DFT results

Crystal	Space group	Case	Theory	Remark	Result
platinum (Pt)	Fm-3m	freestanding 0.68-nm-thick (111)-oriented thin film, thickness: 3 atomic layers, top-side adsorbate: ordered Cl at 7.5 atoms/nm², temperature: 300 K, transport direction: [10-1]	RPBE on rescaled PBEsol geometries	not checked against measurements; the adsorbed atoms are so close that they probably repel and overlap	width-normalized ballistic conductance at ΔE_F = -0.2 eV 12.8 G₀/nm; width-normalized ballistic conductance at ΔE_F = -0.1 eV 12.7 G₀/nm; width-normalized ballistic conductance at ΔE_F = +0.1 eV 11.8 G₀/nm; width-normalized ballistic conductance at ΔE_F = +0.2 eV 10.7 G₀/nm
PtAl2	Fm-3m	free-standing 0.83 nm thick (110) film, 4 atomic layers, 300 K, current along [1-10]	r2SCAN meta-GGA	not checked against measurements	ballistic conductance normalised to width 7.14 G₀/nm; G_ballistic/A 0.663 ×10¹⁵ S/m²; area-normalized ballistic conductance relative to bulk 0.745; conductivity relative to bulk at the same constant relaxation time 0.522
Ta2N	P-3m1	free-standing 0.98 nm thick (0001) film, 6 atomic layers, both faces Ta-terminated and cut 1.26 Å above the next N layer, 300 K, current along [1-100]	PBEsol + non-self-consistent spin-orbit coupling on rescaled r²SCAN geometries	not checked against measurements	width-normalized ballistic conductance at ΔE_F = -0.2 eV 10.8 G₀/nm; width-normalized ballistic conductance at ΔE_F = -0.1 eV 9.22 G₀/nm; width-normalized ballistic conductance at ΔE_F = +0.1 eV 7.93 G₀/nm; width-normalized ballistic conductance at ΔE_F = +0.2 eV 8.00 G₀/nm
tantalum mononitride (TaN)	P-6m2	freestanding 1.3-nm-thick (0001)-oriented thin film, 9 atomic layers, Ta-terminated on both sides, ordered Cl adlayer of 6.7 atoms/nm² on the top surface, T = 300 K, transport along [11-20]	RPBE on rescaled r²SCAN geometries	not checked against measurements; a slightly lower magnetic state may exist; the adsorbed atoms are so close that they probably repel and overlap	width-normalized ballistic conductance at ΔE_F = -0.2 eV 7.02 G₀/nm; width-normalized ballistic conductance at ΔE_F = -0.1 eV 6.09 G₀/nm; width-normalized ballistic conductance at ΔE_F = +0.1 eV 3.77 G₀/nm; width-normalized ballistic conductance at ΔE_F = +0.2 eV 3.24 G₀/nm